First-principles data

Calculations on Zn2Si2Bi3Sb in C2, No. 5 with DFT-PBEsol yield a mean bond length between the Bi site and its 4 nearest neighbours of 2.695 Å.
With DFT-r2SCAN, we obtain for Li2CuBiS4 (lithium copper bismuth sulfide) in Pc, No. 7 a mean bond length between the Bi site and its 4 nearest neighbours of 2.510 Å.
Calculations on In6PBi2Sb3 in Cm, No. 8 with DFT-r2SCAN yield a mean bond length between the Bi site and its 4 nearest neighbours of 2.882 Å.